a single Rh adatom at a B step (with a triangular microfacet), with Sn in every second site of its edge, of Rh(111)
functional: RPBE
remark: the same calculation in r2SCAN+rVV10 missed its lab check on barriers; the adatom is metastable, as it's lower once it enters or rearranges the surface; the saddle is unconfirmed; the added element's arrangement is assumed
barrier for descending the step by a hop, from its upper edge: 0.614 eV
Ehrlich-Schwoebel barrier by a hop (descent saddle less terrace saddle): 0.567 eV

corundum (aluminium oxide), missing Al atom paired with a F substitutional on O, charge -1, spin 1/2, about C1 symmetry, nucleus: O with 3 Al at 1.87 to 1.94 Å, with the most spin
functional: DD-PBE0 on HSE06 geometries
isotropic ¹⁷O hyperfine coupling a: -59.3 MHz
axial ¹⁷O hyperfine coupling b (A∥ = a + 2b): -128 MHz
quadrupole coupling eQVzz/h of ¹⁷O: -14.0 MHz
net spin on the atom (in its Voronoi cell): 0.832 electrons

rutile (titania), Ag substitutional on Ti, net spin 1 μB at charge 0 and 0 μB at charge -1, in a metastable form at charge 0
functional: r2SCAN
remark: the spin is unsure; the carrier changes its orbital on the way; depends on the cell's size; from an extrapolated curve; such barriers missed their lab check, and real ones can be far lower
classical capture barrier from the configuration-coordinate curves (electron capture at charge 0): 0.54 eV

TMS-functionalized α-cristobalite SiO2(101) with 2.4 O-TMS and 2.4 OH per nm², surface C atom (bonded to 3 H, and to F of the adsorbate; 1.5 Å above the adsorbate-free surface's top heavy atom) beside reacted ClF3 (split into CH3Cl (with CH3 from the slab, with no bond to the surface), CH3F (with CH3 from the slab, with no bond to the surface) and 2 × F (on Si)), coverage 0.61 per nm²
functional: HSE06 ΔSCF on r2SCAN+rVV10 geometries
remark: its lab check passed, but had no case like this; one of several forms of this termination; other products may be lower
core-level C 1s binding energy (from the vacuum level of the adsorbate-free surface, calibrated to one measured line): 292.12 eV